Calculated properties

* Br₂CoRhS₂, two-dimensional crystal, in the unit cell of CoCrS₂Br₂: LDA mean distance to the nearest neighbour 2.301 Å, height between the outermost atoms 5.503 Å, mean distance from the Rh site to its 6 nearest neighbours 2.364 Å
* PSbSr₃ [#25], in the unit cell of Ca₃PSb: PBEsol mean distance to the nearest neighbour 2.919 Å, mean distance from the Sr site to its first shell of neighbours 3.205 Å
* AlIn₂Sb₃ [#20], in the unit cell of Ga₂AlSb₃: r2SCAN mean distance to the nearest neighbour 2.614 Å, mean distance from the In site to its 4 nearest neighbours 2.716 Å
* AsNaTi [#129], in the unit cell of NaMnAs: PBEsol mean distance to the nearest neighbour 2.667 Å, mean distance from the Ti site to its 4 nearest neighbours 2.551 Å
* NiTi [P21/m], -4.5% biaxial strain in the (010) plane, other dimensions held: PBE mean distance to the nearest neighbour 2.418 Å, shortest distance from Ni to its first shell of neighbours 2.418 Å, longest distance from Ni to its first shell of neighbours 2.795 Å
* CdHg₂Te₃ [#156], in the unit cell of Hg₂ZnTe₃: PBEsol mean distance to the nearest neighbour 2.757 Å, mean distance from the Cd site to its 4 nearest neighbours 2.754 Å
* CaCdO₈S₂ [#38], uniaxially strained by +2.4% along [100], zero transverse strain: PBEsol mean distance to the nearest neighbour 1.635 Å, shortest distance from O to its first shell of neighbours 1.483 Å, longest distance from O to its first shell of neighbours 1.496 Å
* manganese telluride (MnTe) [#194], under biaxial strain of +1.5% in the (112̄0) plane, other dimensions fixed: PBEsol mean distance to the nearest neighbour 2.804 Å, shortest distance from Te to its first shell of neighbours 2.804 Å, longest distance from Te to its first shell of neighbours 2.819 Å
* WO3 [Pm-3m], -3% uniaxial strain along [110], other dimensions held: PBEsol mean distance to the nearest neighbour 1.879 Å, shortest distance from O to its first shell of neighbours 1.872 Å, longest distance from O to its first shell of neighbours 1.901 Å
* ordered Si₀.₅Ge₀.₅ [#119], in the unit cell of SiSn: PBEsol mean distance to the nearest neighbour 2.755 Å, mean distance from the Ge site to its 6 nearest neighbours 2.834 Å
* In₂O₆SrTi [#155], in the unit cell of SrLa₂TiO₆: PBEsol mean distance to the nearest neighbour 2.040 Å, mean distance from the In site to its 6 nearest neighbours 2.399 Å
* Se₅Ta₂ [#139], in the unit cell of Ta₂S₅: PBE mean distance to the nearest neighbour 2.336 Å, mean distance from the Se site to its 2 nearest neighbours 2.350 Å
* CHf₃N₄Zr₂ [#160], under biaxial strain of +2% in the (101̄0) plane, other dimensions fixed: PBEsol mean distance to the nearest neighbour 2.271 Å, shortest distance from Hf to its first shell of neighbours 2.240 Å, longest distance from Hf to its first shell of neighbours 2.346 Å
* Ge₆WZr₂ [#21], sheared by +4.5% between the [100] and [010] axes: PBEsol mean distance to the nearest neighbour 2.667 Å, shortest distance from Ge to its first shell of neighbours 2.645 Å, longest distance from Ge to its first shell of neighbours 2.998 Å
* ordered Cd₀.₅Zn₀.₅Te [#160], under biaxial strain of -2.25% in the (0001) plane, other dimensions fixed: LDA mean distance to the nearest neighbour 2.608 Å, shortest distance from Cd to its first shell of neighbours 2.706 Å, longest distance from Cd to its first shell of neighbours 2.726 Å
* ordered RbO₃Br₀.₅Cl₀.₅ [#8], in the unit cell of Cs₂O₆BrCl: PBEsol mean distance to the nearest neighbour 1.891 Å, mean distance from the Rb site to its 19 nearest neighbours 3.552 Å
* cesium sodium lanthanum chloride (Cs₂NaLaCl₆) [#225], in the unit cell of Cs₂NaInCl₆: PBEsol mean distance to the nearest neighbour 2.806 Å, mean distance from the La site to its 6 nearest neighbours 2.683 Å
* Co₂FeMnNi₄ [#25], sheared by +1.5% between the [010] and [001] axes: PBEsol mean distance to the nearest neighbour 2.440 Å, shortest distance from Mn to its first shell of neighbours 2.454 Å, longest distance from Mn to its first shell of neighbours 2.513 Å
* O₆Sr₂TaTi [#123], sheared by +2.25% between the [110] and [001] axes: PBE mean distance to the nearest neighbour 2.145 Å, shortest distance from Ta to its first shell of neighbours 2.002 Å, longest distance from Ta to its first shell of neighbours 2.005 Å
* MgGaAlO4 [Imma], -2.4% uniaxial strain along [100], other dimensions held: PBEsol mean distance to the nearest neighbour 1.927 Å, shortest distance from Al to its first shell of neighbours 1.916 Å, longest distance from Al to its first shell of neighbours 1.919 Å
* Ge₄Li₉ [#194], uniaxially strained by +2.4% along [0001], zero transverse strain: PBE mean distance to the nearest neighbour 2.640 Å, shortest distance from Ge to its first shell of neighbours 2.443 Å, longest distance from Ge to its first shell of neighbours 3.223 Å
* ordered Cd₀.₈Hg₀.₂Te [#82], under biaxial strain of +2% in the (001) plane, other dimensions fixed: PBEsol mean distance to the nearest neighbour 2.848 Å, shortest distance from Cd to its first shell of neighbours 2.847 Å, longest distance from Cd to its first shell of neighbours 2.848 Å
* HfN₃Zr₂ [#12], sheared by +6.75% between the [100] and [010] axes: PBEsol mean distance to the nearest neighbour 2.215 Å, shortest distance from Hf to its first shell of neighbours 2.198 Å, longest distance from Hf to its first shell of neighbours 2.287 Å
* GaGe₂SbTe₅ [#156], under biaxial strain of -1.5% in the (0001) plane, other dimensions fixed: rev-vdW-DF2 mean distance to the nearest neighbour 2.906 Å, shortest distance from Te to its first shell of neighbours 2.769 Å, longest distance from Te to its first shell of neighbours 3.165 Å
* ordered W₀.₇₅Mo₀.₂₅O₃ [#123], uniaxially strained by -3% along [001], zero transverse strain: PBEsol mean distance to the nearest neighbour 1.872 Å, shortest distance from O to its first shell of neighbours 1.845 Å, longest distance from O to its first shell of neighbours 1.907 Å
* Mg3Zn3As4 [P-42m], on the lattice of Cd3Zn3As4: r2SCAN mean distance to the nearest neighbour 2.627 Å, mean distance from the Mg site to its 8 nearest neighbours 2.883 Å
* ordered Hf₀.₂₅Zr₀.₅Ti₀.₂₅O₂ [#82], under biaxial strain of +1.5% in the (110) plane, other dimensions fixed: PBE mean distance to the nearest neighbour 1.988 Å, shortest distance from Ti to its first shell of neighbours 1.860 Å, longest distance from Ti to its first shell of neighbours 1.879 Å
* N₃TaW₂ [#190], under biaxial strain of +2.4% in the (0001) plane, other dimensions fixed: PBE mean distance to the nearest neighbour 2.241 Å, shortest distance from Ta to its first shell of neighbours 2.241 Å, longest distance from Ta to its first shell of neighbours 2.241 Å
* As₃GaIn₂ [#156], in the unit cell of In₂GaP₃: PBE mean distance to the nearest neighbour 2.486 Å, mean distance from the As site to its 4 nearest neighbours 2.520 Å
* HfHg₆Mg [#187], uniaxially strained by -2.25% along [0001], zero transverse strain: r2SCAN mean distance to the nearest neighbour 2.967 Å, shortest distance from Hg to its first shell of neighbours 2.962 Å, longest distance from Hg to its first shell of neighbours 3.307 Å
* S₄Sn₃Te₄Ti [#12], sheared by +5.4% between the [100] and [010] axes: r2SCAN mean distance to the nearest neighbour 2.643 Å, shortest distance from S to its first shell of neighbours 2.434 Å, longest distance from S to its first shell of neighbours 2.680 Å
* CrBr3 [R-3], -1.5% biaxial strain in the (0001) plane, other dimensions held: rev-vdW-DF2 mean distance to the nearest neighbour 2.493 Å, shortest distance from Cr to its first shell of neighbours 2.493 Å, longest distance from Cr to its first shell of neighbours 2.494 Å